DFT results

- 2H-SiC (P63mc): a thermal average over PBEsol's bands (fitted to HSE06's) electrons' conductivity mass on HSE06's bands 0.345 mₑ
- Th2CO2 (P-3m1, no. 164), carriers: both: a thermal average over PBEsol's bands (fitted to HSE06's, with spin-orbit coupling) electrons' conductivity mass on HSE06's bands 0.643 mₑ, holes' conductivity mass on HSE06's bands 2.075 mₑ
- GeBr2Cl2 (F-43m), carriers: electrons: a thermal average over PBEsol's bands (fitted to HSE06's) electrons' conductivity mass on HSE06's bands 0.436 mₑ
- CaGeO3 perovskite (Pnma, no. 62), carriers: electrons: a thermal average over PBEsol's bands (fitted to HSE06's) electrons' conductivity mass on HSE06's bands 0.458 mₑ
- CuBe2BSe4 (I-42m, no. 121), carriers: electrons: a thermal average over PBEsol's bands (fitted to HSE06's, with spin-orbit coupling) electrons' conductivity mass on HSE06's bands 0.463 mₑ